When the gas-phase dissociative ionization e⁻ + AlCl2(NEtMe) → AlCl2 + NEtMe⁺ (rearranged) + 2 e⁻ is calculated with PBE0-D3(BJ)//ωB97X-D3(BJ) (remark: not checked against measurements), the thermochemical threshold energy at 0 K is 9.02 eV.
When the gas-phase ion-pair formation e⁻ + COF2 → FCO⁺ + F⁻ + e⁻ is calculated with r2SCAN-D4//ωB97X-D3(BJ) (remark: not checked against measurements), the thermochemical threshold energy at 0 K is 11.36 eV.
We ran r2SCAN-D4//ωB97X-D3(BJ) on the gas-phase dissociative ionization e⁻ + RuCl → Ru⁺ + Cl + 2 e⁻ (remark: not checked against measurements; an atom's spin-orbit lowering may be too small) and found that its thermochemical threshold energy at 0 K is 11.27 eV.
We ran r2SCAN-D4//ωB97X-D3(BJ) on the gas-phase ion-pair formation e⁻ + EtCp → C5H4⁻ (SMILES [C]1C=CC=C1) + C2H5⁺ + e⁻ (parent molecule: ethylcyclopentadienyl radical) (remark: not checked against measurements) and found that its thermochemical threshold energy at 0 K is 10.73 eV.
When OH⁻ formation from SO(OH)2 by gas-phase DEA with loss of neutral SO(OH) (parent molecule: sulfurous acid) is calculated with ωB97M-V//ωB97X-D3(BJ) (remark: not checked against measurements), the thermochemical threshold energy at 0 K is 1.44 eV.
When ion-pair production in the gas phase (e + ZnCl(OH) → Zn(OH)⁺ + Cl⁻ + e) is calculated with B2GP-PLYP-D3(BJ)//ωB97X-D3(BJ) (remark: not checked against measurements), the thermochemical threshold energy at 0 K is 9.55 eV.
When e + C2F5CH=CH2 → CF3CFCHCH2 + F+ + 2e (dissociative ionization, gas phase) (parent molecule: 3,3,4,4,4-pentafluoro-1-butene) is calculated with B2GP-PLYP-D3(BJ)//ωB97X-D3(BJ) (remark: this method's mean absolute error is over its lab check's limit), the thermochemical threshold energy at 0 K is 21.72 eV.
When the gas-phase EI fragmentation ClO3F + e⁻ → [ClO2F]⁺ (ion–neutral complex) + O + 2e⁻ is calculated with PBE0-D3(BJ)//ωB97X-D3(BJ) (remark: not checked against measurements), the thermochemical threshold energy at 0 K is 14.83 eV.
When the gas-phase dissociative ionization e⁻ + Ir(allyl)(CO)3 → Ir(CO)3 + allyl⁺ + 2 e⁻ is calculated with r2SCAN-D4//ωB97X-D3(BJ) (remark: not checked against measurements), the thermochemical threshold energy at 0 K is 10.93 eV.
When dissociative ionization of gaseous NiF(OH) by electron impact to give NiF + OH⁺ + 2 e⁻ is calculated with ωB97M-V//ωB97X-D3(BJ) (remark: not checked against measurements), the thermochemical threshold energy at 0 K is 17.02 eV.
When the gas-phase dissociative ionization e⁻ + GeMe(OH)2 → GeMe(OH) + OH⁺ + 2 e⁻ is calculated with r2SCAN-D4//ωB97X-D3(BJ) (remark: not checked against measurements), the thermochemical threshold energy at 0 K is 15.84 eV.
When F⁺ fragment ion production via e⁻ + TiF2(OH) → TiF(OH) + F⁺ + 2e⁻ in the gas phase is calculated with PBE0-D3(BJ)//ωB97X-D3(BJ) (remark: not checked against measurements), the thermochemical threshold energy at 0 K is 23.66 eV.
We ran r2SCAN-D4//ωB97X-D3(BJ) on the gas-phase dissociative ionization e⁻ + InCl(NMe3) → In(NMe3)⁺ + Cl + 2 e⁻ (remark: not checked against measurements) and found that its thermochemical threshold energy at 0 K is 9.46 eV.
We ran PBE0-D3(BJ)//ωB97X-D3(BJ) on the gas-phase dissociative electron attachment e⁻ + SnH(OMe)2 → Sn(OMe)2⁻ + H (remark: not checked against measurements) and found that its thermochemical threshold energy at 0 K is 0.19 eV.
We ran ωB97M-V//ωB97X-D3(BJ) on the gas-phase dissociative ionization e⁻ + APTES → CH3CH2OSi(OCH2CH3)CH2CH2CH2NH2 + OEt⁺ (rearranged) + 2 e⁻ (parent molecule: (3-aminopropyl)triethoxysilane) (remark: not checked against measurements) and found that its thermochemical threshold energy at 0 K is 11.46 eV.
We ran CCSD(T)//ωB97X-D3(BJ) on the gas-phase dissociative electron attachment e⁻ + AlMe2(iPr) → AlMe(iPr)⁻ + CH3 (remark: not checked against measurements) and found that its thermochemical threshold energy at 0 K is 2.45 eV.